crystal & system & method & result \\
\hline
aqueous [WO2(H3SiO4)2(H2O)2] & distorted octahedral, singlet, ligand bound by 2 O, protonated at O ×6; ligand, in any protonation state: silicate & B3LYP-D4/C-PCM with no outer waters & W–ligand bond length (O donor) 1.937 angstrom; length of the terminal W–oxo bond 1.733 angstrom; distance from W to the nearest coordinated water oxygen 2.335 angstrom; max. tungsten–water bond length r(W–Ow) 2.340 angstrom \\
WO3(H3SiO4)⁻ (aq) & tetrahedral, singlet, ligand bound by 1 O, protonated at O ×3; ligand, in any protonation state: silicate & B3LYP-D4/C-PCM with no outer waters & W–ligand bond length (O donor) 1.906 angstrom; length of the terminal W–oxo bond 1.762 angstrom \\